[HSE06 hybrid DFT] Sn3GeSe4 (space group Cmc21) (remark: doubtful: it includes the strain energy of another functional's geometry): mixing enthalpy with respect to Pnma SnSe and Pnma GeSe = 2.082 meV atom⁻¹